First-principles data

## monoclinic ScInGaN3 in Cc, monoclinic, Sc-site Cd, 1 in 6
PBE0-1/3 results
calculated HOMO-LUMO energy gap ΔEHL: 2.311 eV
total magnetization of the cell: 1 Bohr magnetons
maximum site-projected spin moment: 0.595 Bohr magnetons